crystal	system	method	remark	isotropic Ga-69 hyperfine coupling of the atom with the most spin (charge state 0) [MHz]
interstitial H near the SiO<sub>2</sub>/Al<sub>0.25</sub>Ga<sub>0.75</sub>N interfaces on both polar faces	3.4 Å into the Al0.25Ga0.75N from interface 1, the metal face, (0001), of Al0.25Ga0.75N against SiO2, bonded to 1 N at charge +1, bonded to 2 Al + 1 Ga at charge -1	HSE06 hybrid DFT	one site in one model; the H stays a proton, with its electrons on the stack's own atoms; this method missed its lab check	4721.3